Calculations on O_{i} in SrBaO2 in R-3m, rhombohedral with the study of a defect in DD-RSH-CAM (on r2SCAN's structures) yield an EC − ED (DD-RSH-CAM) of 4.32 eV, an EA − E_VBM of the defect (DD-RSH-CAM) of 3.69 eV and a DD-RSH-CAM depth of the defect's deepest level from the nearer band edge of 1.69 eV. Calculations on Ag_{Sr} in MoSr3O6 in R-3, rhombohedral with the study of a defect in DD-RSH-CAM (with r2SCAN's lattice and size correction) yield an EC − ED (DD-RSH-CAM) of 3.24 eV, an EA − E_VBM of the defect (DD-RSH-CAM) of 2.33 eV and a DD-RSH-CAM depth of the defect's deepest level from the nearer band edge of 2.33 eV. Calculations on V_{Sn} in SnIn2ZnAs4 in I-42m, tetragonal with the study of a defect in DD-RSH-CAM (with r2SCAN+rVV10's lattice and size correction) yield an EC − ED (DD-RSH-CAM) of 0.45 eV and a DD-RSH-CAM depth of the defect's deepest level from the nearer band edge of 0.25 eV. Calculations on interstitial Cu in In3GaO6 in Ia-3 with a hydrogen-like model (on r2SCAN's band mass) (remark: a hydrogen-like estimate) yield an EC − ED (DD-RSH-CAM) of 0.02 eV. Calculations on Cd on As's site in MgHgSn2As4 in I-4 with a hydrogen-like model (on r2SCAN+rVV10's band mass) (remark: a hydrogen-like estimate) yield an EC − ED (DD-RSH-CAM) of 0.00 eV. With the study of a defect in DD-RSH-CAM (with r2SCAN+rVV10's lattice and size correction), we obtain for Ga_{Ge} in GeSeCl2 in Pnna, orthorhombic an EC − ED (DD-RSH-CAM) of 3.45 eV, an EA − E_VBM of the defect (DD-RSH-CAM) of 1.77 eV and a DD-RSH-CAM depth of the defect's deepest level from the nearer band edge of 1.77 eV.